Computed values

La2IrPtIn4 (space group Amm2) was studied in r2SCAN, where its interband ε2 (3 eV) equals 15 and its interband ε2 (5 eV) equals 8.3.

Pd5InBi (space group P4/mmm) was studied in r2SCAN, where its interband ε2 (3 eV) equals 9.6 and its interband ε2 (5 eV) equals 5.3.